Within DFT (PBEsol), rhombohedral CMgTi$_2$ (space group R3m, #160) (remark: without LO-TO splitting) is found to have a highest zone-center phonon frequency of 655 cm⁻¹.
Within PET-OMat-S (machine-learned potential), tetragonal AlFeO$_4$ (space group I4$_1$md, #109) (remark: not the ground state; without LO-TO splitting) is found to have a highest zone-center phonon frequency of 682 cm⁻¹.
Ag6Cu (space group R-3m) was studied in EAM (force field) (remark: without LO-TO splitting), where its highest zone-center phonon frequency equals 203 cm⁻¹.
orthorhombic Ni$_6$Pt$_5$V (space group Immm, #71) was studied in PET-OMat-S (machine-learned potential) (remark: without LO-TO splitting), where its highest zone-center phonon frequency equals 241 cm⁻¹.
rhombohedral CaLa$_2$P (space group R-3m, #166) was studied in PET-OMat-S (machine-learned potential) (remark: without LO-TO splitting), where its highest zone-center phonon frequency equals 265 cm⁻¹.
Within DFT (PBEsol), Ti3AuAl2 (space group Cmmm) (remark: without LO-TO splitting) is found to have a highest zone-center phonon frequency of 328 cm⁻¹.
Within DFT (PBEsol), orthorhombic Cu$_3$NiPt (space group Imm2, #44) (remark: without LO-TO splitting) is found to have a highest zone-center phonon frequency of 256 cm⁻¹.
Within DFT (PBEsol), Mg4Rh5Zn (space group P4/mmm) (remark: without LO-TO splitting) is found to have a highest zone-center phonon frequency of 324 cm⁻¹.